First-principles data

* cubic ZrTe2 (Pa-3): PBE+D3(BJ) total energy with respect to the Cmce structure 269.5 meV/atom